DFT results

[r²SCAN] amorphous InGaZnO4 of low density (5.53 g/cm³), O atom (bonded to 2 In and 1 Ga at 1.84 to 2.15 Å), defect-free, quenched sample 2 (remark: such values missed their lab check; a learned potential made the glass): NQCC C_Q for ¹⁷O = 5.19 MHz, EFG asymmetry parameter η = 0.15
[LAK on r2SCAN geometries] amorphous In-Ga-Zn oxide (In:Ga:Zn = 2:1:1), O atom (bonded to 3 In and 1 Zn; 3.82 Å from the defect) at an O vacancy (charge +2; the missing O was bonded to 1 In and 2 Ga; nearest metals In at 2.0 Å, Ga at 2.6 Å, Ga at 2.7 Å, Zn at 3.1 Å and Zn at 3.3 Å) (remark: such values missed their lab check; a learned potential made the glass; the sign means little, as η is near 1): NQCC C_Q for ¹⁷O = 2.33 MHz